formula; case; method; remark; shift of the vacuum level from the unmodified surface, relative to the potential deep in the slab [eV]
Si(111), each top Si atom capped by one H, after adsorption of 2.6 HCl nm⁻²; 1.15 nm² surface cell; HSE06//r2SCAN+rVV10; "a rebuilt layer, which a real surface needn't reach; r2SCAN+rVV10 missed its lab check on level shifts"; 0.42
structurally rearranged, initially clean (001) face of monoclinic HfO2 that has adsorbed 11.4 HF molecules per square nanometer; 1.05 nm² surface cell; RPBE//r2SCAN+rVV10; a rebuilt layer, which a real surface needn't reach; -0.98
initially bare, fully dehydroxylated (siloxane-bridged) α-quartz SiO2(0001) after loss of 2.8 O/nm² and uptake of 2 Cl per O lost; 1.44 nm² surface cell; r2SCAN+rVV10; a rebuilt layer, which a real surface needn't reach; 0.05